[VASP (PBEsol, Makov-Payne)] threefold vacancy beside Al in polar HfO2 at Δμ(O) = −2 eV: energy depth of the first captured electron = 1.19 eV, relaxation energy of the first added electron = 1.03 eV, optical ionisation energy of the first captured electron = 2.22 eV, effective correlation energy U = 0.172 eV, E_b = 1.19 eV